Simulation summary

With r²SCAN + spin-orbit coupling, we obtain for mobile electrons in ScAgBa₂O₄ (P4/mmm) a Seebeck coefficient (1e+18 cm⁻³ doping, 900 K) of -750 μV/K, a Seebeck coefficient (1e+19 cm⁻³ doping, 900 K) of -552 μV/K, a Seebeck coefficient (1e+20 cm⁻³ doping, 900 K) of -354 μV/K and a Seebeck coefficient (1e+21 cm⁻³ doping, 900 K) of -161 μV/K. With DFT (r2SCAN), we obtain for cobaltite (CoAsS) (at 600 K) a heat-carrier mean free path (median) of 34 nm, a median group velocity of heat-carrying phonons of 3.7 km/s and a median heat-carrier lifetime of 9.4 ps. With DFT (r2SCAN), we obtain for Zn2Fe2OTe3 (P-4m2) a frequency of the highest phonon mode of 348 1/cm and a highest zone-center longitudinal optical phonon frequency of 340 1/cm. With DFT (r2SCAN), we obtain for ErAl2Ge2 (P-3m1) an electron-phonon resistivity at 300 K of 17 micro-ohm cm. With r²SCAN + spin-orbit coupling, we obtain for mobile electrons in Re₂SbO₆ (C2/c) (remark: The undoped crystal's own electrons and holes change the coefficient by 10 μV/K or more up to 10²¹ per cm³ at 300 K, up to 10²¹ at 600 K and up to 10²¹ at 900 K, and the second set's often at heavier doping and lower temperature too. Those values hang on the overlap, and on giving electrons and holes the same relaxation time. r2SCAN can close a real gap. HSE06 gives these bands no gap) a maximum power factor divided by relaxation time at room temperature of 0.84 ×10¹⁰ W/(m K² s), a maximum power factor divided by relaxation time at 600 K of 1.8 ×10¹⁰ W/(m K² s) and a maximum power factor divided by relaxation time at 900 K of 1.8 ×10¹⁰ W/(m K² s). With r²SCAN+rVV10, we obtain for MgSe (P6₃/m) a vibrational contribution to the free energy at 50 K of 34 meV per atom, a vibrational contribution to the free energy at 100 K of 30 meV per atom, a vibrational contribution to the free energy at 200 K of 10 meV per atom, a vibrational contribution to the free energy at 298 K of -19 meV per atom, a vibrational contribution to the free energy at 600 K of -152 meV per atom and a vibrational contribution to the free energy at 1000 K of -388 meV per atom. With r²SCAN+rVV10, we obtain for Na8HfSb4 (Fd-3m) a formation energy per atom of -0.6 eV atom⁻¹. With hybrid DFT (HSE06), we obtain for CsMgAsO₄·6H₂O (F-43m) an ε_inf of 2.24, a refractive index of 1.50, a birefringence of 0.000, a reflectance R (hν < Eg) of 0.040 and an electronic polarizability αe of 18.4 Å³ per formula unit. Calculations on mobile electrons in 15R-SiC (R3m) with HSE06 + spin-orbit coupling yield a Seebeck coefficient (1e+18 cm⁻³ doping, 600 K) of -558 μV/K, a Seebeck coefficient (1e+19 cm⁻³ doping, 600 K) of -361 μV/K and a Seebeck coefficient (1e+21 cm⁻³ doping, 600 K) of -50 μV/K. With DFT (r2SCAN), we obtain for CuAgGeF₆ (P-31c) (remark: has imaginary modes; may be too low, without LO-TO splitting) a frequency of the highest phonon mode of 609 1/cm. Calculations on valence-band holes in BiHSe₂O₆ (Cc) with HSE06 + spin-orbit coupling yield a Seebeck coefficient (1e+18 cm⁻³ doping, 900 K) of 814 μV/K, a Seebeck coefficient (1e+19 cm⁻³ doping, 900 K) of 616 μV/K, a Seebeck coefficient (1e+20 cm⁻³ doping, 900 K) of 417 μV/K and a Seebeck coefficient (1e+21 cm⁻³ doping, 900 K) of 220 μV/K. With DFT (r2SCAN), we obtain for Sn₂MnLa₆S₁₄ (P3) (at 600 K) a 50% quantile of the κL-weighted phonon frequency distribution of 33 1/cm and a 90% quantile of the κL-weighted phonon frequency distribution of 63 1/cm. Calculations on ZnBa₂Si₂O₇ (C2/c) with DFT (r2SCAN) yield a pressure dependence ∂νi/∂P of the highest-frequency vibration of 5.2 cm-1/GPa, a mode gamma of the highest-energy phonon of 0.45, a minimum of −∂ln ωi/∂ln V over modes with ωi ≥ 50 cm-1 of 0.1 and a bulk modulus of 83 GPa. Calculations on perovskite RuCaO₃ with DFT (r2SCAN) yield a r.m.s. amplitude of vibration of oxygen parallel to the a axis at 298 K of 0.078 Å, a r.m.s. amplitude of vibration of oxygen parallel to the b axis at 298 K of 0.079 Å and a root mean square atomic displacement (O, ∥ c, 298 K) of 0.078 Å. With r²SCAN+rVV10, we obtain for Ba₂Ge₂Se₅ (Pnma) a square root of the per-axis mean-square displacement (MSD) of Ba at 0 K of 0.042 Å, a square root of the per-axis mean-square displacement (MSD) of Ge at 0 K of 0.047 Å and a square root of the per-axis mean-square displacement (MSD) of Se at 0 K of 0.047 Å. Calculations on CuGdSrSe₃ (Pnma) with r²SCAN+rVV10 and PBEsol yield an ωLO,max of 204 1/cm. Calculations on mobile electrons in γ-PbGe₄O₉ with HSE06 + spin-orbit coupling yield a Seebeck coefficient (1e+18 cm⁻³ doping, 600 K) of -724 μV/K, a Seebeck coefficient (1e+19 cm⁻³ doping, 600 K) of -525 μV/K, a Seebeck coefficient (1e+20 cm⁻³ doping, 600 K) of -328 μV/K and a Seebeck coefficient (1e+21 cm⁻³ doping, 600 K) of -138 μV/K. With r²SCAN+U, we obtain for Co₃ZnO₇ (R-3) (at 600 K) a lattice thermal conductivity (kL) of 9.6 W/m-K, a kL (no isotope scattering) of 9.7 W/m-K, a lattice thermal conductivity κL for 100 nm grains of 6.6 W/m-K, a lattice thermal diffusivity of 2.6 mm²/s, a constant-volume heat capacity of 3.69 MJ/(m³ K) and a specific-heat-weighted anharmonic phonon linewidth in percent of frequency of 1.9. Calculations on Al₂Au₂Ce (P4/nmm) with DFT (r2SCAN) yield a frequency of the highest phonon mode of 322 1/cm, a ⟨ωph⟩ of 155 1/cm, a Debye characteristic temperature from the first moment of the phonon spectrum of 297 K, a max. phononic bandgap width of 121 1/cm, an E_ZPE of 28.8 meV per atom and a cV(298 K) of 0.199 J g⁻¹ K⁻¹. With DFT (r2SCAN), we obtain for Cu₂Al₆O₁₇B₄ (Cm) (at 600 K) a lattice thermal conductivity along the a axis within a single 100 nm grain of 1.4 W/m-K, a lattice thermal conductivity κL of an individual 100 nm crystallite along the b axis of 2.2 W/m-K and a single-grain lattice thermal conductivity κl (c axis, 100 nm grain) of 1.4 W/m-K. Calculations on valence-band holes in InPt₂Zr₂Sb (I-42d) with HSE06 + spin-orbit coupling yield a Seebeck coefficient (1e+18 cm⁻³ doping, 900 K) of 621 μV/K, a Seebeck coefficient (1e+19 cm⁻³ doping, 900 K) of 492 μV/K, a Seebeck coefficient (1e+20 cm⁻³ doping, 900 K) of 298 μV/K and a Seebeck coefficient (1e+21 cm⁻³ doping, 900 K) of 121 μV/K. Calculations on CrErO₄ (I4₁22) with r²SCAN+U (remark: 4f levels left out) yield an energy above the convex hull of 0.0 meV per atom, a crystal density of 6.12 g/cm3 and a M_tot (excl. 4f) of 1 μB per formula unit. With DFT (r2SCAN), we obtain for NiErP (P6₃/mmc) a relative increase in electrical resistivity with temperature at room temperature of 0.38 % per K, a ρ(77 K) of 4.0 micro-ohm cm, a lowest 8 nm nanowire resistivity among the three axes at room temperature of 42 micro-ohm cm, a current-weighted MFP at room temperature of 6.6 nm, a Drude lifetime τD at room temperature of 13 fs and a carrier thermal conductivity at room temperature according to the Wiedemann–Franz law of 26 W/m-K. With HSE06 + spin-orbit coupling, we obtain for mobile electrons in BN (F-43m) a Seebeck coefficient (1e+18 cm⁻³ doping, 300 K) of -473 μV/K, a Seebeck coefficient (1e+19 cm⁻³ doping, 300 K) of -278 μV/K, a Seebeck coefficient (1e+20 cm⁻³ doping, 300 K) of -109 μV/K and a Seebeck coefficient (1e+21 cm⁻³ doping, 300 K) of -26 μV/K. With r²SCAN+rVV10, we obtain for AlGaZnTe₄ (I-4) (at 600 K) a percentage ratio of third-order to harmonic forces under classical thermal sampling of 27, a percentage contribution of four-phonon processes to the scattering of heat-carrying phonons of 15 and a percentage contribution of tunneling to thermal conductivity of 3. With r²SCAN + spin-orbit coupling, we obtain for mobile electrons in Nb₃Y₁₁O₂₄ (P1) (remark: The electrons are so heavy that they may hop rather than move in bands, which the calculation assumes) a Seebeck coefficient (1e+18 cm⁻³ doping, 900 K) of -761 μV/K, a Seebeck coefficient (1e+19 cm⁻³ doping, 900 K) of -562 μV/K, a Seebeck coefficient (1e+20 cm⁻³ doping, 900 K) of -364 μV/K and a Seebeck coefficient (1e+21 cm⁻³ doping, 900 K) of -162 μV/K. With r²SCAN+rVV10, we obtain for V₂PbO₆ (C2/m) (at 300 K) a heat-carrier mean free path (median) of 4.6 nm, a median group velocity of heat-carrying phonons of 2.2 km/s and a median heat-carrier lifetime of 3.4 ps. Calculations on mobile electrons in Ta₃SnS₆ (P6₃/mcm) with r²SCAN + spin-orbit coupling (remark: The undoped crystal's own electrons and holes change the coefficient by 10 μV/K or more up to 10²¹ per cm³ at 300 K, up to 10²¹ at 600 K and up to 10²¹ at 900 K, and the second set's often at heavier doping and lower temperature too. Those values, of which some even have their sign reversed, hang on the overlap, and on giving electrons and holes the same relaxation time. r2SCAN can close a real gap. HSE06 gives these bands no gap) yield a Seebeck coefficient (1e+18 cm⁻³ doping, 600 K) of 22 μV/K, a Seebeck coefficient (1e+19 cm⁻³ doping, 600 K) of 22 μV/K, a Seebeck coefficient (1e+20 cm⁻³ doping, 600 K) of 23 μV/K and a Seebeck coefficient (1e+21 cm⁻³ doping, 600 K) of 28 μV/K. With r²SCAN+U, we obtain for tetragonal VPbO₃ (at 300 K) a heat-carrier mean free path (median) of 84 nm, a median group velocity of heat-carrying phonons of 2.3 km/s and a median heat-carrier lifetime of 41 ps. Calculations on Al₅CuIrBa (Imm2) with DFT (r2SCAN) yield a Drude plasma frequency of 4.3 eV, an RMS Fermi speed of 0.74 ×10⁶ m/s, a DOS at EF summed over both spin channels of 0.25 per eV per atom, an electron–phonon coupling constant λ of 0.31, a transport electron-phonon coupling constant of 0.30 and a phonon energy at which the cumulative transport electron-phonon coupling reaches half its total of 18 meV. Calculations on ReAg₂Cl₆ (R-3) with r²SCAN+rVV10 and HSE06 yield a centre of the most intense infrared absorption band of 304 1/cm, an intensity of the strongest IR band of 547 km/mol, an infrared intensity sum of 1203 km/mol and an ωLO,max of 333 1/cm. Calculations on electrons in InGa4Sb5 (R3m) with HSE06 + spin-orbit coupling yield a Seebeck coefficient (1e+18 cm⁻³ doping, 300 K) of -100 μV/K, a Seebeck coefficient (1e+19 cm⁻³ doping, 300 K) of -85 μV/K and a Seebeck coefficient (1e+20 cm⁻³ doping, 300 K) of -64 μV/K.